First-principles data

At the r²SCAN+rVV10 level, the (10-1) surface of Ca3Al2As4 (space group C2/c) shows an ionization energy of 4.3 eV.
According to HSE, CdInPSe (space group Pmn21, orthorhombic) has a calculated least direct gap of 1.39 eV.
At the r²SCAN level, Al2CO (space group R-3m, rhombohedral) shows a bulk modulus of 204 GPa.
According to r²SCAN+rVV10, Hg3TeS2 (space group Cc, monoclinic) has a shear modulus of 13 GPa and a Young's modulus of 36 GPa.